Relaxed structures from a DFT study of these cases:
- an O vacancy with added 2 H near the interface of orthorhombic Hf0.5Zr0.5O2(100) on amorphous SiO2
- an O vacancy near the interface of orthorhombic Hf0.5Zr0.5O2(100) on amorphous SiO2

They can include metastable forms and reference structures, such as a clean host or a free molecule. Learned potentials proposed many of the starting structures, and made any amorphous part.

A periodic cell (H2Hf25O173Si37Zr25, charge +2), relaxed in r2SCAN:
262
Lattice="11.3069 0 0 0.0483 11.343 0 0 0 25.8547" pbc="T T T"
O 11.197 10.232 0.008
O 6.748 1.021 0.11
O 2.877 5.975 0.082
O 9.318 1.817 0.235
O 4.946 7.633 0.221
O 0.371 6.744 0.252
O 7.272 8.814 0.27
O 4.898 4.088 0.378
O 2.453 10.894 0.361
Zr 9.122 4.065 0.918
Zr 2.42 1.798 0.958
Hf 1.107 4.956 0.957
Hf 3.555 9.274 1.058
Zr 11.295 8.556 1.154
Hf 5.92 2.734 1.321
Zr 4.632 5.811 1.261
Zr 6.835 10.674 1.271
Hf 10.466 0.565 1.42
Hf 8.234 7.344 1.376
O 8.801 10.698 1.737
O 4.26 1.557 1.771
O 10.924 3.651 1.82
O 6.585 6.16 1.843
O 1.862 8.399 1.863
O 7.68 3.28 2.401
O 5.324 10.043 2.406
O 0.929 1.044 2.457
O 2.026 3.352 2.466
O 9.912 7.883 2.529
O 3.166 5.534 2.608
O 8.89 5.563 2.577
O 6.488 0.986 2.731
O 4.16 7.868 2.66
O 11.042 10.186 2.672
O 0.685 6.093 2.917
O 5.277 3.991 2.992
O 7.491 8.613 2.976
O 3.008 10.687 3.021
O 9.78 1.584 3.095
Zr 4.597 0.471 3.612
Zr 0.253 2.81 3.613
Zr 7.048 5.074 3.63
Zr 2.417 7.287 3.606
Zr 9.264 9.652 3.703
Hf 7.947 1.775 4.01
Hf 3.426 4.036 4.002
Hf 10.293 6.26 4.004
Hf 5.652 8.547 3.955
Hf 1.25 10.842 3.973
O 3.491 1.946 4.463
O 10.33 4.202 4.524
O 5.816 6.484 4.476
O 1.247 8.752 4.498
O 8.089 11.061 4.523
O 0.502 1.239 5.038
O 9.572 8.046 5.048
O 5.062 10.298 5.031
O 7.293 3.516 5.057
O 2.755 5.769 5.111
O 8.46 5.79 5.229
O 6.176 1.261 5.343
O 1.676 3.514 5.259
O 3.94 8.042 5.272
O 10.708 10.341 5.271
O 4.68 4.212 5.728
O 0.183 6.477 5.72
O 6.959 8.771 5.685
O 2.467 11.041 5.725
O 9.164 1.978 5.764
Zr 2.301 1.756 6.288
Zr 9.098 4.043 6.295
Zr 4.568 6.302 6.278
Zr 0.073 8.587 6.262
Zr 6.847 10.848 6.283
Hf 10.364 0.59 6.604
Hf 8.119 7.385 6.587
Hf 3.645 9.635 6.611
Hf 5.85 2.84 6.666
Hf 1.355 5.094 6.663
O 6.419 6.2 7.136
O 1.921 8.513 7.146
O 4.128 1.711 7.199
O 10.936 3.945 7.195
O 8.674 10.802 7.185
O 0.811 1.099 7.626
O 9.88 7.923 7.649
O 7.607 3.405 7.747
O 3.133 5.619 7.717
O 5.391 10.201 7.666
O 11.039 10.178 7.834
O 8.775 5.652 7.869
O 4.272 7.943 7.893
O 6.518 1.126 8.008
O 1.971 3.364 7.997
O 9.748 1.728 8.444
O 0.741 6.237 8.369
O 7.503 8.527 8.351
O 3.05 10.784 8.393
O 5.222 3.923 8.469
Zr 6.927 5.199 8.924
Zr 2.494 7.395 8.89
Zr 9.21 9.707 8.884
Zr 4.723 0.607 8.967
Zr 0.149 2.851 8.97
Hf 10.197 6.397 9.189
Hf 1.201 10.801 9.151
Hf 5.691 8.679 9.296
Hf 7.914 1.907 9.361
Hf 3.405 4.019 9.372
O 5.676 6.573 9.742
O 1.216 8.746 9.687
O 10.321 4.336 9.886
O 3.501 1.944 10.004
O 8.287 11.264 10.002
O 0.592 1.177 10.164
O 9.598 8.123 10.249
O 2.7 5.799 10.323
O 5.165 10.439 10.267
O 8.396 5.951 10.437
O 10.702 10.345 10.367
O 7.282 3.689 10.479
O 3.884 8.18 10.594
O 6.177 1.442 10.675
O 1.573 3.517 10.742
O 7.013 8.936 10.971
O 4.613 4.255 11.132
O 11.282 6.511 11.068
O 9.173 2.21 11.164
O 2.287 10.829 11.166
Zr 2.164 1.543 11.53
Zr 9.054 4.263 11.528
Zr 4.438 6.382 11.493
Zr 0.121 8.637 11.457
Hf 9.996 0.409 11.649
Zr 6.745 10.944 11.701
Hf 8.216 7.543 11.843
Hf 1.2 5.252 11.925
Hf 5.924 3.043 12.108
O 6.369 6.337 12.229
O 1.814 8.179 12.345
Hf 3.335 9.468 12.317
O 8.472 11.137 12.617
O 0.266 1.468 12.71
O 10.809 3.958 12.729
O 9.85 8.202 12.89
O 10.977 10.338 12.931
O 3.456 1.145 13.041
O 2.99 5.755 12.955
O 8.787 5.816 13.055
O 5.096 10.433 13.107
O 6.089 1.291 13.191
O 7.465 3.785 13.298
O 4.598 7.725 13.251
O 1.868 3.323 13.444
O 7.267 8.304 13.548
Si 0.27 2.821 13.57
Si 6.102 7.24 13.622
O 4.606 3.504 13.724
Si 4.766 0.556 13.785
O 0.75 5.925 13.841
Si 10.272 9.327 13.994
Si 7.803 5.15 14.165
O 2.623 9.951 14.157
Si 3.201 3.757 14.363
Si 2.21 6.255 14.394
O 6.533 6.048 14.701
O 0.21 8.785 14.862
O 9.12 9.691 15.076
Si 1.774 9.073 15.193
O 2.835 5.021 15.3
O 2.445 7.581 15.27
O 4.718 0.744 15.43
O 8.704 4.856 15.54
O 2.941 2.576 15.656
Si 11.136 2.049 15.768
H 9.094 3.219 15.839
O 11.274 0.476 15.976
O 9.485 2.364 16.228
H 2.184 2.847 16.267
O 9.358 7.395 16.351
Si 4.266 1.892 16.458
Si 9.087 9.003 16.55
O 5.274 3.152 16.619
O 1.633 9.844 16.648
Si 9.389 5.837 16.717
O 0.717 2.903 16.873
O 10.863 5.188 16.964
Si 0.324 10.659 17.139
O 7.66 9.199 17.328
O 10.305 9.733 17.366
O 7.617 3.134 17.662
O 3.675 1.528 17.918
Si 8.933 2.323 17.918
Si 6.109 3.632 17.933
Si 0.037 3.993 17.944
O 8.698 5.582 18.139
O 6.153 5.213 18.254
O 0.509 0.217 18.473
O 8.712 0.861 18.48
O 10.123 3.136 18.608
Si 7.057 8.976 18.843
O 1.015 4.421 19.11
Si 7.421 5.893 19.074
O 5.584 2.746 19.161
O 5.46 9.024 19.18
O 7.451 7.476 19.277
Si 4.246 1.875 19.434
O 1.438 6.949 19.613
O 0.821 9.463 19.819
O 7.746 10.117 19.758
Si 8.607 0.078 19.939
Si 0.362 10.982 19.991
O 4.641 0.489 20.112
Si 1.34 5.487 20.294
O 10.121 11.016 20.403
O 3.327 2.696 20.484
O 7.555 5.151 20.488
Si 1.617 8.278 20.53
O 3.171 8.712 20.58
Si 4.777 8.775 20.657
O 2.771 5.161 20.929
O 8.018 1.11 21.012
O 1.124 0.461 21.096
O 5.18 4.355 21.273
O 5.335 7.426 21.355
Si 3.653 3.955 21.509
O 0.269 5.523 21.513
Si 4.75 0.146 21.707
O 5.223 9.944 21.69
Si 6.677 4.659 21.765
O 0.898 8.006 21.961
Si 7.328 1.706 22.342
O 7.357 3.308 22.293
O 3.348 0.364 22.42
O 5.83 1.113 22.416
Si 1.774 0.644 22.566
Si 0.435 6.628 22.725
O 6.577 5.785 22.915
Si 5.532 7.028 22.923
O 1.482 2.132 23.13
O 3.418 3.728 23.091
O 4.128 6.693 23.623
O 10.399 6.667 23.615
O 1.25 10.917 23.648
O 8.129 1.336 23.705
O 1.649 6.289 23.716
O 6.21 8.242 23.762
Si 2.554 2.849 24.16
Si 2.838 6.95 24.615
O 3.351 1.721 24.976
O 2.673 8.47 25.14
Si 7.948 1.846 25.222
Si 10.206 6.386 25.228
Si 1.148 11.07 25.243
Si 5.891 8.668 25.269
O 1.884 3.554 25.508
O 10.705 4.751 25.512
O 7.46 3.35 25.586
O 5.215 10.091 25.644
O 0.602 1.194 25.771
O 8.652 5.844 25.797
O 9.694 7.93 25.815

A periodic cell (H2Hf25O173Si37Zr25, charge +4), relaxed in HSE06:
262
Lattice="11.3069 0 0 0.0483 11.343 0 0 0 25.8547" pbc="T T T"
O 2.88 6.042 0.044
O 11.246 10.268 0.068
O 6.769 1.1 0.157
O 0.395 6.806 0.221
O 4.995 7.686 0.198
O 7.309 8.858 0.244
O 9.339 1.91 0.261
O 4.896 4.139 0.417
O 2.509 10.966 0.353
Zr 2.46 1.859 0.893
Zr 9.157 4.138 0.899
Hf 1.117 5.009 0.875
Hf 3.608 9.313 0.982
Zr 4.647 5.886 1.203
Zr 11.332 8.58 1.165
Zr 6.866 10.711 1.213
Hf 5.948 2.797 1.34
Hf 10.494 0.609 1.39
Hf 8.259 7.393 1.357
O 8.817 10.754 1.739
O 4.273 1.623 1.771
O 10.961 3.739 1.808
O 6.596 6.198 1.843
O 1.909 8.486 1.859
O 0.961 1.094 2.426
O 7.728 3.345 2.411
O 5.37 10.107 2.366
O 2.062 3.402 2.481
O 9.937 7.937 2.531
O 3.254 5.592 2.618
O 8.923 5.622 2.558
O 4.202 7.928 2.621
O 6.519 1.037 2.727
O 11.061 10.23 2.671
O 0.747 6.202 2.889
O 5.336 4.004 3.041
O 7.53 8.667 2.96
O 3.061 10.76 3.029
O 9.835 1.65 3.072
Zr 2.464 7.333 3.548
Zr 4.635 0.52 3.552
Zr 0.295 2.85 3.553
Zr 7.08 5.124 3.589
Zr 9.29 9.701 3.661
Hf 5.686 8.601 3.901
Hf 1.29 10.883 3.914
Hf 7.994 1.831 3.964
Hf 3.474 4.082 3.99
Hf 10.347 6.319 3.963
O 3.584 1.989 4.499
O 10.414 4.273 4.491
O 5.868 6.545 4.475
O 1.323 8.796 4.5
O 8.157 11.124 4.516
O 0.576 1.278 4.985
O 7.351 3.575 5.042
O 9.639 8.102 5.037
O 5.117 10.356 4.997
O 2.808 5.826 5.12
O 8.508 5.85 5.182
O 4.005 8.099 5.246
O 10.765 10.366 5.235
O 1.768 3.54 5.32
O 6.234 1.31 5.354
O 7.01 8.839 5.647
O 9.242 2.062 5.695
O 4.75 4.291 5.737
O 0.235 6.53 5.718
O 2.522 11.091 5.714
Zr 2.379 1.754 6.225
Zr 9.163 4.112 6.195
Zr 4.643 6.356 6.218
Zr 0.151 8.633 6.21
Zr 6.897 10.881 6.221
Hf 10.42 0.636 6.486
Hf 8.191 7.46 6.526
Hf 5.936 2.903 6.615
Hf 3.715 9.678 6.554
Hf 1.416 5.145 6.661
O 10.986 3.995 7.131
O 6.493 6.282 7.125
O 1.999 8.581 7.136
O 8.711 10.879 7.142
O 4.119 1.922 7.32
O 0.841 1.204 7.56
O 9.943 8.032 7.633
O 5.423 10.294 7.64
O 7.707 3.469 7.696
O 3.238 5.676 7.745
O 8.87 5.746 7.805
O 11.109 10.277 7.798
O 4.326 8.016 7.86
O 6.518 1.209 7.999
O 9.776 1.702 8.306
O 1.928 3.545 8.253
O 0.828 6.358 8.325
O 7.579 8.628 8.293
O 3.103 10.93 8.393
O 5.388 4.013 8.453
Zr 0.041 2.86 8.845
Zr 7.075 5.279 8.84
Zr 2.535 7.484 8.832
Zr 9.295 9.825 8.804
Zr 4.746 0.677 8.953
Hf 10.287 6.545 9.117
Hf 1.248 10.966 9.112
Hf 5.763 8.727 9.208
Hf 7.978 1.922 9.268
Hf 3.602 4.092 9.259
O 1.233 8.841 9.601
O 5.75 6.62 9.688
O 10.461 4.484 9.772
O 8.361 11.29 9.975
O 0.969 1.476 10.107
O 3.637 2.086 10.22
O 5.207 10.47 10.234
O 9.689 8.339 10.275
O 7.472 3.713 10.382
O 2.698 5.736 10.405
O 8.539 6.029 10.375
O 10.788 10.615 10.356
O 3.904 8.198 10.556
O 6.35 1.419 10.675
O 9.485 2.299 10.866
O 7.129 8.926 10.88
O 11.317 6.75 10.966
O 4.741 4.399 11.112
O 2.103 10.665 11.196
Zr 9.245 4.307 11.403
Zr 4.619 6.478 11.43
Zr 0.234 8.887 11.363
Zr 6.872 10.81 11.571
Hf 9.99 0.539 11.736
Zr 2.295 1.394 11.705
Hf 8.44 7.572 11.82
Hf 5.986 3.061 11.857
Hf 1.392 5.92 12.002
O 6.537 6.538 12.131
O 0.115 4.244 12.226
O 1.834 8.035 12.307
Hf 3.452 9.524 12.397
O 8.36 0.075 12.641
O 0.321 1.582 12.614
O 2.573 2.947 13.04
O 8.861 5.764 12.972
O 10.168 8.111 12.966
O 10.998 10.371 12.999
O 3.299 0.281 13.089
O 3.242 5.856 13.074
O 4.775 7.918 13.099
O 5.451 10.512 13.072
O 5.367 1.819 13.243
O 7.167 3.955 13.197
Si 11.282 3.008 13.289
O 9.645 2.954 13.439
O 7.49 8.459 13.435
Si 6.27 7.452 13.51
Si 4.754 0.465 13.846
Si 7.734 5.211 14.064
Si 10.456 9.272 14.059
O 1.038 5.972 14.165
H 9.216 2.984 14.305
O 2.952 9.498 14.331
Si 2.32 3.117 14.643
Si 2.675 5.889 14.586
O 6.566 6.26 14.588
O 0.684 3.246 14.693
H 0.41 5.53 14.755
O 0.477 8.915 15.119
O 9.322 9.57 15.154
O 2.935 4.486 15.279
O 8.555 4.822 15.405
Si 2.239 8.646 15.423
O 4.817 0.449 15.467
O 2.814 1.92 15.546
O 2.857 7.163 15.523
O 9.342 7.204 16.212
O 0.588 11.322 16.297
Si 4.144 1.613 16.418
O 5.086 2.936 16.47
Si 9.3 5.633 16.621
Si 9.086 8.768 16.579
O 9.744 1.366 16.742
Si 0.458 9.773 16.692
O 10.759 4.928 16.779
O 1.946 9.171 16.931
Si 11.281 1.171 17.258
O 0.676 2.629 17.29
O 7.539 2.775 17.256
O 7.69 9.066 17.33
O 10.424 9.28 17.416
Si 6.094 3.372 17.668
O 3.712 1.247 17.931
Si 8.793 2.019 17.901
Si 11.111 3.834 17.974
O 6.175 4.963 17.959
O 8.667 5.493 18.066
O 9.788 3.109 18.591
O 0.088 0.572 18.732
O 8.327 0.821 18.844
Si 6.959 8.817 18.821
Si 7.304 5.685 18.904
O 5.597 2.651 19.013
O 0.611 4.542 19.134
O 7.168 7.258 19.084
O 5.375 9.023 19.158
Si 4.283 1.788 19.38
O 1.294 7.034 19.563
O 0.873 9.647 19.668
O 7.712 9.807 19.825
Si 0.149 11.028 20.072
Si 8.465 11.191 20.129
O 4.76 0.523 20.22
Si 1.152 5.564 20.238
O 3.288 2.65 20.334
O 7.427 4.991 20.337
Si 1.53 8.385 20.429
O 3.103 8.691 20.529
O 9.954 10.768 20.523
Si 4.701 8.779 20.644
O 2.595 5.105 20.759
O 5.035 4.378 21.148
O 0.864 0.476 21.218
O 7.804 0.677 21.332
Si 3.516 3.934 21.339
O 5.287 7.438 21.332
O 0.188 5.672 21.535
Si 6.551 4.561 21.628
O 5.085 9.913 21.74
Si 4.674 0.131 21.79
O 0.778 8.182 21.862
O 7.159 3.17 22.148
O 3.206 0.383 22.341
Si 7.165 1.599 22.453
Si 1.654 0.643 22.59
O 5.674 1.029 22.688
Si 0.392 6.813 22.677
O 6.531 5.7 22.783
O 3.282 3.726 22.94
Si 5.549 6.989 22.864
O 1.375 2.115 23.192
O 1.644 6.504 23.64
O 4.167 6.702 23.639
O 10.39 6.81 23.622
O 6.285 8.164 23.735
O 1.232 10.889 23.692
O 8.099 1.433 23.771
Si 2.507 2.882 24.085
Si 2.861 7.021 24.565
O 3.35 1.804 24.936
O 2.74 8.534 25.13
Si 10.217 6.469 25.205
Si 5.951 8.683 25.203
Si 7.959 1.935 25.264
Si 1.179 11.1 25.263
O 1.883 3.606 25.465
O 10.713 4.826 25.487
O 7.468 3.432 25.644
O 5.284 10.115 25.582
O 0.627 1.226 25.775
O 8.675 5.91 25.788
O 9.721 7.992 25.846

A periodic cell (H2Hf25O173Si37Zr25, charge +2), relaxed in HSE06:
262
Lattice="11.3069 0 0 0.0483 11.343 0 0 0 25.8547" pbc="T T T"
O 11.215 10.225 0.038
O 6.762 1.024 0.134
O 2.868 5.978 0.101
O 9.321 1.832 0.248
O 4.946 7.64 0.23
O 0.352 6.743 0.276
O 7.267 8.819 0.27
O 4.91 4.104 0.396
O 2.462 10.907 0.368
Zr 2.423 1.798 0.934
Zr 9.123 4.069 0.92
Hf 1.096 4.943 0.93
Hf 3.554 9.269 1.046
Zr 11.293 8.548 1.166
Hf 5.927 2.74 1.328
Zr 4.635 5.82 1.25
Zr 6.837 10.671 1.266
Hf 10.467 0.56 1.418
Hf 8.229 7.351 1.379
O 4.252 1.578 1.781
O 10.915 3.677 1.837
O 8.793 10.706 1.751
O 6.576 6.171 1.861
O 1.853 8.426 1.884
O 7.688 3.29 2.408
O 5.332 10.061 2.411
O 0.926 1.051 2.457
O 2.021 3.361 2.451
O 9.909 7.889 2.535
O 3.202 5.549 2.621
O 8.881 5.57 2.583
O 6.488 0.99 2.734
O 4.152 7.89 2.66
O 11.029 10.188 2.688
O 0.704 6.119 2.923
O 5.297 3.992 3.002
O 7.497 8.636 2.973
O 3.016 10.714 3.036
O 9.793 1.597 3.093
Zr 4.595 0.476 3.595
Zr 0.259 2.804 3.595
Zr 7.049 5.075 3.62
Zr 2.414 7.29 3.59
Zr 9.262 9.65 3.698
Hf 5.651 8.56 3.945
Hf 7.957 1.775 4
Hf 3.433 4.037 3.987
Hf 10.3 6.26 3.993
Hf 1.252 10.842 3.972
O 3.516 1.953 4.477
O 10.355 4.207 4.529
O 5.841 6.501 4.479
O 1.268 8.758 4.512
O 8.121 11.07 4.539
O 0.514 1.242 5.033
O 7.313 3.52 5.047
O 9.585 8.05 5.038
O 5.073 10.313 5.028
O 2.768 5.776 5.101
O 1.687 3.512 5.24
O 8.476 5.787 5.223
O 6.206 1.258 5.345
O 3.961 8.047 5.27
O 10.725 10.332 5.294
O 4.701 4.232 5.709
O 0.196 6.496 5.711
O 6.979 8.797 5.67
O 2.477 11.058 5.724
O 9.185 1.991 5.756
Zr 4.592 6.303 6.243
Zr 2.31 1.757 6.266
Zr 9.112 4.042 6.267
Zr 0.082 8.579 6.255
Zr 6.865 10.848 6.268
Hf 10.363 0.587 6.603
Hf 5.864 2.845 6.64
Hf 1.371 5.098 6.631
Hf 8.129 7.395 6.563
Hf 3.652 9.646 6.594
O 6.427 6.226 7.128
O 1.925 8.533 7.144
O 4.131 1.74 7.205
O 10.938 3.986 7.196
O 8.675 10.813 7.207
O 0.818 1.104 7.612
O 9.887 7.924 7.626
O 7.618 3.422 7.721
O 3.153 5.63 7.685
O 5.399 10.219 7.655
O 8.771 5.656 7.851
O 4.28 7.962 7.875
O 11.019 10.191 7.888
O 6.518 1.144 8.001
O 1.978 3.372 7.954
O 0.768 6.258 8.347
O 7.524 8.557 8.324
O 9.765 1.77 8.421
O 5.258 3.951 8.427
O 3.059 10.805 8.388
Zr 2.523 7.387 8.839
Zr 4.73 0.615 8.946
Zr 0.162 2.847 8.921
Zr 6.938 5.211 8.901
Zr 9.208 9.706 8.898
Hf 10.209 6.358 9.137
Hf 1.213 10.811 9.16
Hf 7.916 1.945 9.332
Hf 3.448 4.01 9.31
Hf 5.707 8.705 9.265
O 5.697 6.609 9.706
O 1.267 8.743 9.668
O 10.368 4.336 9.892
O 3.535 1.954 9.995
O 8.387 11.319 9.999
O 0.596 1.188 10.144
O 9.65 8.085 10.195
O 2.718 5.781 10.268
O 5.191 10.458 10.256
O 7.318 3.719 10.438
O 8.425 5.96 10.417
O 10.75 10.308 10.496
O 3.888 8.184 10.585
O 6.223 1.456 10.651
O 1.612 3.497 10.658
O 7.092 9.004 10.893
O 9.175 2.256 11.148
O 4.663 4.307 11.052
O 0.027 6.468 11.074
O 2.304 10.855 11.154
Zr 4.468 6.387 11.436
Zr 0.178 8.525 11.362
Zr 2.189 1.545 11.518
Zr 9.067 4.302 11.529
Hf 9.957 0.483 11.608
Zr 6.745 10.99 11.689
Hf 1.256 5.12 11.815
Hf 8.228 7.591 11.792
Hf 5.942 3.079 12.113
O 6.396 6.422 12.152
Hf 3.357 9.496 12.311
O 1.789 8.271 12.376
O 8.486 11.14 12.585
O 0.303 1.51 12.668
O 10.847 3.981 12.728
O 2.888 5.872 12.835
O 9.884 8.423 12.803
O 3.468 1.115 13.001
O 8.836 5.906 13.026
O 6.089 1.305 13.149
O 5.115 10.448 13.082
O 7.5 3.892 13.229
O 4.595 7.721 13.218
O 10.944 10.597 13.269
O 1.87 3.398 13.376
O 7.275 8.358 13.474
Si 0.282 2.824 13.63
O 4.571 3.537 13.569
Si 6.119 7.284 13.565
H 0.346 11.063 13.736
Si 4.781 0.567 13.797
O 0.812 5.958 13.942
Si 10.254 9.319 14.095
Si 7.851 5.232 14.162
O 2.587 9.966 14.15
Si 3.223 3.601 14.407
H 0.046 6.342 14.371
Si 2.39 6.25 14.374
O 6.525 6.095 14.62
O 0.247 8.7 14.814
O 9.095 9.621 15.143
O 2.991 5.008 15.19
O 2.531 7.573 15.243
Si 1.815 9.04 15.204
O 4.764 0.707 15.419
O 2.94 2.45 15.495
O 8.725 5.07 15.509
O 0.298 0.417 15.876
Si 11.144 1.984 15.854
O 9.568 1.955 16.242
Si 4.157 1.882 16.397
O 9.47 7.44 16.488
O 5.148 3.166 16.572
Si 9.124 9.021 16.666
O 1.669 9.708 16.68
Si 9.39 5.857 16.783
O 0.645 2.884 16.929
O 10.853 5.201 17.001
Si 0.438 10.674 17.125
O 10.363 9.827 17.343
O 7.564 3.083 17.398
O 7.699 9.201 17.419
Si 8.875 2.233 17.698
Si 6.103 3.579 17.819
O 3.684 1.446 17.882
Si 11.227 3.923 17.952
O 6.144 5.155 18.214
O 8.665 5.592 18.172
O 0.62 0.196 18.469
O 8.503 0.878 18.48
O 9.939 3.125 18.533
Si 7.038 8.965 18.913
O 5.608 2.71 19.082
Si 7.362 5.853 19.071
O 0.829 4.356 19.185
O 5.433 9.042 19.202
O 7.358 7.438 19.299
Si 4.269 1.85 19.364
O 1.326 6.904 19.622
O 0.722 9.429 19.837
O 7.732 10.089 19.839
Si 8.539 0.112 19.913
Si 0.332 10.974 19.965
O 4.67 0.5 20.12
Si 1.231 5.437 20.301
O 10.088 11.092 20.298
O 3.33 2.675 20.404
O 7.499 5.127 20.493
Si 1.546 8.242 20.507
O 3.103 8.669 20.501
Si 4.701 8.769 20.646
O 2.68 5.112 20.898
O 1.074 0.409 21.116
O 7.997 1.087 21.061
O 5.117 4.361 21.248
Si 3.598 3.921 21.441
O 5.258 7.431 21.365
O 0.217 5.508 21.57
Si 4.716 0.15 21.705
O 5.089 9.925 21.71
Si 6.611 4.639 21.752
O 0.889 7.99 21.972
O 7.259 3.289 22.318
O 3.314 0.425 22.406
Si 7.29 1.687 22.36
O 5.817 1.044 22.47
Si 1.735 0.626 22.562
Si 0.412 6.629 22.741
O 6.517 5.772 22.902
Si 5.493 7.025 22.915
O 3.356 3.68 23.03
O 1.411 2.096 23.155
O 10.381 6.689 23.642
O 8.12 1.355 23.724
O 4.104 6.703 23.652
O 1.259 10.89 23.665
O 1.617 6.303 23.753
O 6.194 8.229 23.761
Si 2.513 2.832 24.126
Si 2.817 6.951 24.629
O 3.326 1.732 24.972
Si 7.951 1.854 25.232
Si 10.195 6.395 25.241
O 2.661 8.466 25.172
Si 5.89 8.667 25.262
Si 1.155 11.063 25.251
O 1.866 3.548 25.49
O 10.691 4.756 25.519
O 7.462 3.352 25.617
O 5.22 10.087 25.655
O 0.601 1.182 25.783
O 8.652 5.848 25.82
O 9.688 7.936 25.838
